First-principles data

ZnGeO3 (Pnma), Si substituting for Ge, 1 in 8
functional: MACE-MPA-0+D3(BJ) (machine-learned potential)
substitution energy E<sub>sub</sub>: -2.6 eV

Ge2 Te1 (P2<sub>1</sub>/m)
functional: HSE12s+SOC
calculated band gap: 0.0 eV